DFT results

[the learned potential PET-OMat (on structures that it relaxed and DFT didn't)] ScCo3B2 [No. 191], ion: B, by: vacancy: B vacancy migration barrier from a machine-learned potential = 1.81 eV, ML-potential V_B diffusion barrier E_mig for transport in all three directions = 3.80 eV